Calculated properties

Compound	Space group	Theory	Volume per atom [Å3/atom]
Ba(OH)2·H2O	Pmc2_1, #26	r2SCAN+rVV10	10